Computed values

## trigonal SnPt3Te8 (#164), +1% equibiaxial strain in (0001)
r²SCAN+D3(BJ) results
unit cell dimension a: 4.109 angstrom
c lattice constant: 21.61 angstrom
crystallographic density D_x: 9.064 g/cc
⟨d_NN⟩: 2.781 angstrom
smallest first-neighbour distance of tellurium: 2.707 angstrom
longest center-to-vertex distance in the Te coordination polyhedron: 3.463 angstrom

## rhombohedral Sn3Si4Ge7 (#160), ordered, space group R3m, 29% unlike pairs
LAK results
enthalpy of formation: 0.1 eV/atom